First-principles data

At the PBEsol level, monoclinic ordered Si0.5Ge0.25Sn0.25 (P2/m, no. 10) shows a volume per atom of 24.0 Å^3/atom.